First-principles data

[ωB97M(2)//PBE0-D3(BJ)] the gas-phase reaction AsBr3 + H2O → AsBr2(OH) + HBr (remark: not checked against measurements; the barrier from the reactants' complex may be much higher): activation enthalpy at 298 K (one step, from separated reactants) = 62.9 kJ/mol
[ωB97M-V//PBE0-D3(BJ)] gas-phase reaction MgMe2 + NH3 → MgMe(NH2) + CH4 (remark: not checked against measurements; the barrier from the reactants' complex may be much higher): activation enthalpy at 298 K (one step, from separated reactants) = 16.8 kJ/mol, Gibbs energy of activation at 298 K and 1 bar (one step, from separated reactants) = 56 kJ/mol, Gibbs energy of activation at 500 K and 1 bar (one step, from separated reactants) = 83 kJ/mol, Gibbs energy of activation at 700 K and 1 bar (one step, from separated reactants) = 109 kJ/mol
[ωB97M-V] gas-phase reaction BiH2(iPr) → BiH3 + propene (remark: not checked against measurements): activation enthalpy at 298 K (one step) = 224.9 kJ/mol, Gibbs energy of activation at 298 K and 1 bar (one step) = 223 kJ/mol, Gibbs energy of activation at 500 K and 1 bar (one step) = 222 kJ/mol, Gibbs energy of activation at 700 K and 1 bar (one step) = 221 kJ/mol, activation entropy at 298 K and 1 bar (one step) = 6 J/(mol K)
[r2SCAN-D4//PBE0-D3(BJ)] gas-phase reaction Se(SiMe3)2 + NH3 → Se(SiMe3)(NH2) + SiHMe3 (remark: not checked against measurements; a lower saddle may have been missed; the barrier from the reactants' complex may be much higher): activation enthalpy at 298 K (one step, from separated reactants) = 367.5 kJ/mol
[CCSD(T)//PBE0-D3(BJ)] gas-phase reaction SiH3(NHiPr) → SiH4 + HN=CMe2 (remark: not checked against measurements): activation enthalpy at 298 K (one step) = 308.6 kJ/mol
[PBE0-D3(BJ)//ωB97X-D3(BJ)] vapor-phase conversion of BCl3 and SiCl3 into BCl2 and SiCl4 by an abstraction mechanism (remark: the same calculation in ωB97M-V missed its lab check on activation energies): activation enthalpy at 298 K (from separated reactants, doublet path) = 50.2 kJ/mol
[ωB97M(2)//PBE0-D3(BJ)] gas-phase reaction SnCl4 + NH3 → SnCl3(NH2) + HCl (remark: not checked against measurements; the saddle lies below the separated products; the barrier from the reactants' complex may be much higher): activation enthalpy at 298 K (one step, from separated reactants) = 63.0 kJ/mol
[CCSD(T)//PBE0-D3(BJ)] gas-phase reaction tmeda → CH3N(CH3)CHCH2 + HN(CH3)2, tmeda: tetramethylethylenediamine (remark: the same calculation in ωB97M-V missed its lab check on main-group barriers): activation enthalpy at 298 K (one step) = 258.2 kJ/mol
[ωB97M(2)//PBE0-D3(BJ)] gas-phase reaction AsCl3 + H2O → AsCl2(OH) + HCl (remark: not checked against measurements; the barrier from the reactants' complex may be much higher): activation enthalpy at 298 K (one step, from separated reactants) = 65.6 kJ/mol
[PBE0-D3(BJ)//ωB97X-D3(BJ)] the gas-phase reaction WF6 + Si(OH)2(OSiH3)2 → W(OSi(OH)(OSiH3)2)F5 + HF, second reactant: a molecular model of a geminal silanol; surface modeled: silica (remark: not checked against measurements): activation enthalpy at 298 K (from separated reactants, singlet path) = 52.2 kJ/mol
[r2SCAN-D4//PBE0-D3(BJ)] the gas-phase reaction SiH2(NEt2)2 + HF → SiHF(NEt2)2 + H2 (remark: not checked against measurements; the barrier from the reactants' complex may be much higher): activation enthalpy at 298 K (one step, from separated reactants) = 80.8 kJ/mol
[ωB97M-V//PBE0-D3(BJ)] the gas-phase reaction HfCl3(OEt) → HfCl3(OH) + C2H4 (remark: not checked against measurements): activation enthalpy at 298 K (one step) = 257.7 kJ/mol, Gibbs energy of activation at 298 K and 1 bar (one step) = 256 kJ/mol, Gibbs energy of activation at 500 K and 1 bar (one step) = 255 kJ/mol, Gibbs energy of activation at 700 K and 1 bar (one step) = 253 kJ/mol
[PBE0-D3(BJ)] gas-phase reaction Hf(OiPr)4 → Hf(OH)(OiPr)3 + propene (remark: not checked against measurements): activation enthalpy at 298 K (one step) = 261.9 kJ/mol, activation entropy at 298 K and 1 bar (one step) = 8 J/(mol K)
[PBE0-D3(BJ)//ωB97X-D3(BJ)] ligand-exchange pathway from SiCl(CH3)3 + SiH2Cl2 to SiCl2(CH3)2 + SiH2ClCH3 in the gas phase (remark: not checked against measurements): activation enthalpy at 298 K (from separated reactants, singlet path) = 216.9 kJ/mol
[ωB97M-V//ωB97X-D3(BJ)] gas-phase reaction SiCl3(CH2CH2CH3) + cyclo[NHSiH2NHSiH2] → SiCl2(CH2CH2CH3)(NHSiH2NHSiH2Cl), second reactant: a molecular model of a silazane ring of two Si; surface modeled: silicon nitride (remark: not checked against measurements; a structure keeps a stray imaginary mode; part of the path wasn't followed, so the barrier may be higher): activation enthalpy at 298 K (from separated reactants, singlet path) = 26.6 kJ/mol
[r2SCAN-D4//PBE0-D3(BJ)] gas-phase reaction GeCl3(NiPr2) → GeCl3(NHiPr) + propene (remark: not checked against measurements): activation enthalpy at 298 K (one step) = 242.2 kJ/mol